Calculated properties

GGA-PBEsol run on ilmenite MgO3Ti, neutral vacancy on the titanium sublattice, 40-atom cell, chemical potentials of the pure elements finished: defect formation energy = 15.4 eV
GGA-PBEsol run on (010)-oriented HfPtSi2 surface (space group Pmc21, no. 26), d_slab = 13.6 Å finished: electronic density of states near the Fermi level (within about 0.2 eV) = 0.567 states/eV per atom
LDA run on O2V(R), (001) surface, d_slab = 6.8 Å finished: mean NN distance = 1.817 Å, vertical distance between the film's topmost and bottommost nuclei = 5.454 Å, shortest interatomic distance = 1.753 Å
GGA-PBEsol run on (11-20)-oriented BGaP2 surface (space group P3m1, no. 156), d_slab = 5.2 Å finished: CBM depth below vacuum = 5.3 eV
HSE run on CdZrCSe (space group P3m1) finished: computed largest Eg near the Fermi energy = 1.581 eV, computed energy gap between occupied and unoccupied states = 1.581 eV
GGA-PBEsol run on ordered AlP0.6As0.4 (space group I-4m2, no. 119), neutral vacancy on the arsenic sublattice, 50 atoms/cell finished: computed largest Eg near the Fermi energy = 0.550 eV, computed energy gap between occupied and unoccupied states = 0.066 eV
RPBE run on Ge2Ta (space group P6222, no. 180) finished: computed VBM–CBM gap = 0.0 eV [observed: band gap 0 eV (C40, a metal, no gap)]
optB88-vdW run on (11-20)-oriented rhombohedral AlBiO3 surface, d_slab = 10.7 Å finished: CBM depth below vacuum = 4.0 eV